Computed values

formula & system & method & remark & shortest bond length Si-Ge [Å] & longest bond length Si-Ge [Å] & bond length Si-F (to the adsorbate) [Å] \\
\hline
clean Si$_{0.5}$Ge$_{0.5}$(100)-p(2×2) with buckled dimers & surface Si atom (bonded to 3 Ge, and to F of the adsorbate; 0.5 Å below the adsorbate-free surface's top heavy atom) beside reacted SiF4 (split into F3Si (on Ge) and F (on Si)), coverage 0.82 per nm² & r2SCAN+rVV10 & one random arrangement of the alloy; other products may be lower & 2.40 & 2.45 & 1.61 \\